Simulation summary

Task: estimate the r2SCAN result for the (100) surface plane of ZnSiO3 (Pnma, orthorhombic) (9.8 Å thick film).
Answer: ionization potential 6.62 eV